DFT results

Within r²SCAN, Mg2CdN2 in I4/mmm is found to have a calculated density of 3.64 g/cm3, a formation energy with respect to competing phases of 110 meV/atom and a cohesive energy of the solid of 3.32 eV per atom. Within r²SCAN, Fe2CoNi in Pmmm is found to have a calculated density of 8.32 g/cm3, a formation energy with respect to competing phases of 75 meV/atom, a cohesive energy of the solid of 4.77 eV per atom and an electronic DOS g(E_F) of 0.88 per eV per atom. TlLaO3 in #185 was studied in r²SCAN, where its calculated density equals 7.84 g/cm3, its formation energy with respect to competing phases equals -34 meV/atom and its cohesive energy of the solid equals 5.17 eV per atom. LiNbRhTl in F-43m was studied in r²SCAN, where its calculated density equals 10.53 g/cm3, its formation energy with respect to competing phases equals 135 meV/atom and its cohesive energy of the solid equals 4.10 eV per atom. CuTa2O6 in P21/c was studied in r2SCAN+U, where its calculated density equals 8.41 g/cm3 and its formation energy with respect to competing phases equals 21 meV/atom. V4C3 in R-3m was studied in r²SCAN, where its calculated density equals 5.85 g/cm3, its formation energy with respect to competing phases equals 60 meV/atom, its cohesive energy of the solid equals 6.51 eV per atom and its electronic DOS g(E_F) equals 0.42 per eV per atom. PbHgTi2O6 in R3 was studied in r²SCAN, where its calculated density equals 8.33 g/cm3 and its cohesive energy of the solid equals 5.24 eV per atom. Within r²SCAN, Ga3Al3O8 in Cm is found to have a calculated density of 4.13 g/cm3, a formation energy with respect to competing phases of 38 meV/atom and a cohesive energy of the solid of 5.61 eV per atom. Within r²SCAN, trirutile MgSb2O6 is found to have a calculated density of 5.99 g/cm3, a formation energy with respect to competing phases of -139 meV/atom and a cohesive energy of the solid of 4.60 eV per atom. Experimentally, MgSb2O6 (P42/mnm) has a density of 5.7 g/cm³ (bystromite). Within r²SCAN, Rb3Po4O12 in #229 is found to have a calculated density of 7.12 g/cm3, a formation energy with respect to competing phases of 84 meV/atom, a cohesive energy of the solid of 3.41 eV per atom and an electronic DOS g(E_F) of 0.12 per eV per atom. Within optB86b-vdW, Sr2As in #166 is found to have a calculated density of 3.22 g/cm3, a formation energy with respect to competing phases of 125 meV/atom and an electronic DOS g(E_F) of 0.68 per eV per atom. W2IrN in P-6m2 was studied in r²SCAN, where its calculated density equals 18.98 g/cm3, its formation energy with respect to competing phases equals 40 meV/atom, its cohesive energy of the solid equals 7.31 eV per atom and its electronic DOS g(E_F) equals 0.45 per eV per atom. Within r2SCAN+rVV10, ZnPo in F-43m is found to have a calculated density of 7.33 g/cm3, a formation energy with respect to competing phases of -260 meV/atom and a cohesive energy of the solid of 2.34 eV per atom. In experiments on it, the density is 7.2 g/cm³ (sphalerite). Within r²SCAN, Sr4YN3 in R-3m is found to have a calculated density of 4.01 g/cm3, a formation energy with respect to competing phases of 52 meV/atom, a cohesive energy of the solid of 4.16 eV per atom and an electronic DOS g(E_F) of 0.20 per eV per atom. Within GGA-PBEsol, TbThSe2 in #166 is found to have a calculated density of 9.42 g/cm3 and an electronic DOS g(E_F) of 0.62 per eV per atom. Within r²SCAN, TiWO5 in P21/c is found to have a calculated density of 6.58 g/cm3, a formation energy with respect to competing phases of 29 meV/atom and a cohesive energy of the solid of 6.56 eV per atom. BaSr4O5 in #12 was studied in r²SCAN, where its calculated density equals 5.24 g/cm3, its formation energy with respect to competing phases equals 17 meV/atom and its cohesive energy of the solid equals 5.25 eV per atom. Cu3SeS2 in #164 was studied in r²SCAN, where its calculated density equals 5.22 g/cm3, its formation energy with respect to competing phases equals 10 meV/atom, its cohesive energy of the solid equals 3.61 eV per atom and its electronic DOS g(E_F) equals 0.30 per eV per atom. SnGeS2 in #4 was studied in r2SCAN+rVV10, where its calculated density equals 4.31 g/cm3, its formation energy with respect to competing phases equals 68 meV/atom and its cohesive energy of the solid equals 3.77 eV per atom. Within r²SCAN, RuAs in #62 is found to have a calculated density of 9.60 g/cm3, a formation energy with respect to competing phases of 32 meV/atom, a cohesive energy of the solid of 4.89 eV per atom and an electronic DOS g(E_F) of 0.17 per eV per atom. MoAl2 in P6222 was studied in r²SCAN, where its calculated density equals 5.46 g/cm3, its formation energy with respect to competing phases equals 186 meV/atom, its cohesive energy of the solid equals 4.44 eV per atom and its electronic DOS g(E_F) equals 0.64 per eV per atom. W6MoTe14 in P63/m was studied in HSE, where its calculated density equals 8.69 g/cm3 and its formation energy with respect to competing phases equals 27 meV/atom. Within r²SCAN, Sc3SnN in Pm-3m is found to have a calculated density of 5.06 g/cm3, a formation energy with respect to competing phases of -10 meV/atom, a cohesive energy of the solid of 5.32 eV per atom and an electronic DOS g(E_F) of 0.57 per eV per atom. ZnPt3O7 in #10 was studied in r2SCAN+U, where its calculated density equals 10.03 g/cm3 and its formation energy with respect to competing phases equals 32 meV/atom.